La3OSn (Imm2)
functional: r2SCAN+rVV10
net spin moment: 0.0 Bohr magnetons per atom